{"compound": "reaction [Sn(C2H8NO)(OH)(H2O)2]²⁺ + C2H7NO ⇌ [Sn(C2H8NO)2(OH)2]²⁺ + H2O in aqueous solution", "system": "ligand, in any protonation state: ethanolamine", "method": "ωB97M-V/SMD//B3LYP-D4 with 12 explicit outer waters", "remark": "this method missed its lab check; the method's mean absolute error on like measurements is 2.5 log units", "log10 of the association constant at 25 °C": 0.6, "standard Gibbs free energy of reaction at 25 °C [kJ mol⁻¹]": -3.2}
{"compound": "dissociative step Si2H6* → 2 SiH3* on the Si-terminated TaSi2(10-12) slab precovered to 6.5 I nm⁻²", "system": "surface cell area 1.53 nm²", "method": "RPBE//rev-vdW-DF2", "remark": "the surface itself rearranges; the layer rearranges into a higher form than its reference, and a lower one may exist; an adsorbed state may be short-lived; the search may have missed a lower arrangement of the layer; no saddle, and the path may rise further", "energy of the highest point on the proposed reaction path with respect to the isolated adsorbed products [eV]": 0.52}
{"compound": "amorphous mixed oxide of indium, gallium and zinc in the atomic proportions 1:3:2", "system": "Ga atom (bonded to 4 O; 3.95 Å from the defect) at interstitial H (charge -1; as a hydroxyl; nearest metals Zn at 2.6 Å, Zn at 2.7 Å, Ga at 2.7 Å, In at 2.8 Å and Ga at 2.9 Å)", "method": "r2SCAN", "remark": "not checked against measurements; a learned potential made the glass; metals trap two of the electrons, and in HSE06 such forms are almost never as stable as charge +1; without the cell's charged background, about 0.2 eV higher per unit of positive charge; with the core hole its sign may differ", "initial-state Ga 1s core-level binding energy shift relative to the Ga average in the defect-free film [eV]": -0.04, "Ga 1s binding energy shift without final-state effects, relative to the same atom in the absence of the defect [eV]": 0.04}
{"compound": "(01-12) surface of α-AlF3 at its hexacoordinate site", "system": "reaction Al(C2H5)2* + F* + Zn(C2H5)2(g) → Al(C2H5)3* + ZnF(C2H5)(g) at a top Al atom (originally bonded to 6 F), 1.92 nm² surface cell", "method": "rev-vdW-DF2//r²SCAN+rVV10", "remark": "not checked against measurements; a state may be metastable", "reaction energy ΔE for taking up the ligand [eV]": 1.69}
{"compound": "atomic Co adsorbed on Al/Co-terminated CoAl(110) precovered with 4.4 AlCl per nm²", "system": "surface cell area 0.91 nm²", "method": "optB88-vdW//rev-vdW-DF2", "remark": "the same calculation in rev-vdW-DF2 missed its lab check on clean surfaces; the program warned about an electronic state", "adsorption energy difference from the bare surface (positive if weaker) [eV]": -0.42}
{"compound": "Hf located at the Σ5 (001) twist grain boundary of bcc Mo", "system": "one solute per 0.99 nm² of boundary area", "method": "r2SCAN", "remark": "not checked against measurements", "FS segregation energy with the solute in its most stable site on either fracture surface, substitutional site in bulk Mo as zero (negative = bound) [eV]": -0.79}
{"compound": "bare GaN(10-10)", "system": "ordered monolayer of the phosphonic acid C11H23O3P (R-PO(OH)2 → RPO3H* + H*, R = undec-10-enyl, H* on a surface anion), 2.43 molecules per nm², 2 per cell", "method": "BEEF-vdW on rev-vdW-DF2 geometries", "remark": "this kind of calculation missed its lab check; such changes were mostly too negative; protons moved, so the layer isn't quite the equation's product", "coating-induced vacuum level shift without band bending [eV]": 1.10}
{"compound": "quartz (SiO2)", "space_group": "#154", "system": "Na–Al defect pair (Na_i–Al_Si), energetically preferred configuration in each charge state", "method": "HSE06", "remark": "not checked against measurements", "lowest eigenvalue of the elastic dipole tensor in charge state 0 (positive for lattice expansion) [eV]": 2.4, "second-largest principal component of the elastic dipole tensor for charge state 0 (positive if the defect expands the lattice) [eV]": 4.0, "P_1 in the 0 charge state (elastic dipole principal values ordered P_1 ≥ P_2 ≥ P_3, positive for dilatation of the crystal) [eV]": 8.6}
{"compound": "wet-etch cleavage of the B–N linkage in B(NH2)(OH)–NHB(NH2)2 by HF in aqueous solution, a cluster model for boron nitride", "system": "3 additional explicit water molecules, 1 M etchant, associative mechanism", "method": "r²SCAN-D4/SMD//B3LYP-D4", "remark": "this method missed its lab check", "Gibbs free energy of the reactant complex relative to the separated reactants at 25 °C [kJ mol⁻¹]": 5.6, "G_rel of the 1st TS (forming B–F bond, 25 °C, zero at separated reactants) [kJ mol⁻¹]": 28.5, "relative Gibbs energy of intermediate 1 (adduct, 25 °C, separated reactants = 0) [kJ mol⁻¹]": -18.0, "Gibbs free energy change from the separated reactants to the second intermediate, an adduct, at 25 °C [kJ mol⁻¹]": 1.9, "Int3 adduct free energy vs. free reactants (25 °C) [kJ mol⁻¹]": -1.3, "ΔG_TS4 relative to the sum of the isolated reactants (B-N scission, T = 25 °C) [kJ mol⁻¹]": 18.0}
{"compound": "the gas-phase dissociation Se(OiPr)2 → Se(OiPr) + OiPr", "method": "PBE0-D3(BJ)//ωB97X-D3(BJ)", "remark": "not checked against measurements", "energy required to break the bond at T = 0 K [eV]": 2.35}
{"compound": "PtAl", "space_group": "#198", "system": "substrate-free layer, 4.88 nm thick, parallel to the (100) plane, 40 atomic layers thick, both Al/Pt surface layers 0.92 Å above the subsurface Al/Pt layer as cut", "method": "RPBE on rescaled r²SCAN geometries", "remark": "not checked against measurements", "excess energy with respect to bulk at 0 K [eV per atom]": 0.046, "energy relative to bulk, normalised to the nominal surface area (T = 0 K) [J/m2]": 1.21}
{"compound": "the reaction RuCl2(CO)3* → RuCl2(CO)2* + CO* on Ru(0001) precovered with 11.8 Si per nm²", "system": "1.02 nm² cell", "method": "harmonic transition-state theory on optB88-vdW//rev-vdW-DF2", "remark": "the same calculation in rev-vdW-DF2 missed its lab check on clean surfaces' barriers; the surface itself rearranges; an adsorbed state may be short-lived; it may split as it lands; the layer has a lower arrangement that the search missed; the barrier may be too high, as the path starts above the reactants' lowest state; the layer rearranges into a lower form than its reference; may be too fast, as any rise to the separated fragments isn't counted", "log10 of the forward rate coefficient in s⁻¹ at 200 °C": 1.8, "log10 of the forward rate coefficient in s⁻¹ at 300 °C": 3.8, "log10 of the forward rate coefficient in s⁻¹ at 400 °C": 5.2}
{"compound": "the second transition state in the aqueous cleavage of the Ti-O bond of Ti(OH)2F-OTi(OH)3 (a cluster model of TiO2) by HF2⁻", "system": "3 further explicit waters, etchant at 1 mol/L, a path on which the metal first binds the new group; at this point: Ti-F forms", "method": "B3LYP-D4/C-PCM", "magnitude of the imaginary frequency ν‡ [cm^-1]": 92}
{"compound": "an O vacancy near the interface of HfO2/SiO2 on Si(001)", "system": "0.1 Å into the amorphous HfO2 from interface 3, the second interface of SiO2 with HfO2, at a site bonded to 2 Hf + 1 Si", "method": "HSE06", "remark": "one site in one model; a lower structure may be missing; this method missed its lab check", "(+2/0) charge transition level above the Si VBM [eV]": 0.07, "E_c − E(+2/0), Si [eV]": 1.06, "thermodynamic transition level ε(+2/0) relative to the valence band maximum of amorphous HfO2 [eV]": 3.29, "trap depth below the conduction band of amorphous HfO2, +2/0 transition [eV]": 2.27, "thermodynamic transition level ε(+2/0) relative to the valence band maximum of amorphous SiO2 [eV]": 3.93, "trap depth below the conduction band of amorphous SiO2, +2/0 transition [eV]": 3.55}
{"compound": "amorphous ternary oxide containing gallium and zinc in a mole ratio of 1 to 5", "system": "Ga atom (bonded to 4 O at 1.83 to 1.91 Å), pristine, quenched model 6", "method": "LAK on r²SCAN geometries", "remark": "such values missed their lab check; a learned potential made the glass", "⁷¹Ga quadrupolar coupling constant C_Q [MHz]": 7.3}
{"compound": "amorphous HfAl2O5", "system": "one Ar atom, at one cell's lowest site, centred 0.74 Å from the nearest atom of the undisturbed glass, closest contact Ar to O 2.59 Å", "method": "PBE0-D3(BJ) on r²SCAN+rVV10 geometries", "remark": "not checked against measurements; a learned potential made the glass; bonds of the glass change; counted from a lower form of the glass", "E(host + dissolved gas) − E(host) − E(free gas) [eV]": 2.02}
{"compound": "amorphous mixed oxide of indium, gallium and zinc in the atomic proportions 1:4:1", "system": "O atom (neighbours Ga at 1.90 Å (which has 6 O), Ga at 2.00 Å (6 O), In at 2.14 Å (5 O)), sample 2, generated by quenching, no defect introduced, smeared by 1 eV, energy axis anchored to the peak position measured for ZnO", "method": "r²SCAN with half a core hole", "remark": "not checked against measurements; a learned potential made the glass", "absolute height of the 1st of 3 peaks in the oxygen K-edge absorption spectrum [Mb]": 0.98, "peak absorption cross section at the oxygen K edge (2nd peak out of 3) [Mb]": 1.22, "σ_peak (O K-edge XAS, peak 3 of 3) [Mb]": 0.52}
{"compound": "wurtzite AlN", "space_group": "#186", "system": "H–Mg defect pair (H_i–Mg_Al), N↑ − N↓ equivalent to 0 μB at q = 0 and 1 μB at q = -1, higher-lying local minimum at q = -1", "method": "HSE06 + one-dimensional multiphonon theory", "remark": "one charge is never the lowest (negative U); one vibration describes it poorly; other routes probably dominate; such values missed their lab check badly, and real capture can be far faster", "hole trapping cross-section at 300 K, direct multiphonon mechanism, trap charge -1 before capture [cm²]": 1e-17, "hole trapping cross-section at 150 K, direct multiphonon mechanism, trap charge -1 before capture [cm²]": 1.4e-17, "hole trapping cross-section at 450 K, direct multiphonon mechanism, trap charge -1 before capture [cm²]": 1.4e-17, "hole trapping coefficient at 300 K via direct multiphonon emission, trap charge state -1 prior to capture [cm³/s]": 9.5e-11, "apparent activation energy E_σ for hole capture at charge -1, from the cross-section near 300 K [eV]": 0.01}
{"compound": "glassy HfSiO4", "system": "reaction Si-O + HCl → Si-Cl + H-O of one molecule with one Si-O bond, attack at the Si of one SiO4 unit, 1.62 Å bond taken as typical, leaving O shared by 2 Si with a bridging angle of 138°", "method": "PBE0-D3(BJ) on r²SCAN+rVV10 geometries", "remark": "barely checked against measurements; a learned potential made the glass; other bonds change too; probably about 0.2 eV too low, to judge by coupled cluster on molecules; the search is unsure in glasses with a metal; the attacked bond doesn't fully break", "transition state energy E_TS (referenced to the free gas and pristine glass) [eV]": 1.76}
{"compound": "bare TiO2 anatase (101) surface", "system": "Si atom (bonded to 2 H and 2 Cl) of intact adsorbed SiH2Cl2, 0.86 nm⁻² coverage", "method": "PBEsol ΔSCF on r²SCAN+rVV10 geometries", "remark": "not checked against measurements; at best metastable, as a reacted form is lower", "chemical shift of the silicon 2p3/2 binding energy relative to Si with 2 H and 2 Cl neighbours in SiH2Cl2 vapour [eV]": -0.55}
{"compound": "Si(CH3)2(CHCH2)* on Al/Cu-terminated θ-CuAl2(101)", "method": "RPBE//rev-vdW-DF2", "remark": "the same calculation in rev-vdW-DF2 missed its lab check", "formation energy (gas-phase references: CH4, SiH4, H2) [eV]": 3.64}
{"compound": "diffusion of the O interstitial or interstitialcy along the Σ3 (112)[1-10] symmetric tilt grain boundary in rock-salt TiN", "method": "PBEsol", "remark": "not checked against measurements", "defect formation energy at the boundary minus that of the same defect in bulk TiN [eV]": -5.41}
{"compound": "O vacancy with 2 H atoms added near the interface between orthorhombic Hf0.5Zr0.5O2(100) and amorphous Al2O3", "system": "0.0 Å from interface 1 on the amorphous Al2O3 side", "method": "HISS", "remark": "one site in one model; the passivant doesn't stay bonded at the defect; a nearby site is lower; a lower state of another sort isn't counted; its depth differs with its charge; the same calculation in HSE06 missed its lab check", "trap energy above the o-Hf0.5Zr0.5O2 valence band maximum, +4/+2 transition [eV]": 3.47}
{"compound": "the reaction SiH3SiHSiH3* → SiH3SiH* + SiH3* on Si-terminated TiSi(210) (axes b < c < a)", "method": "harmonic transition-state theory on rev-vdW-DF2", "remark": "this method missed its lab check on barriers", "base-10 logarithm of the per-site reverse rate constant in s⁻¹ at 300 °C and unit coverages": 10.5}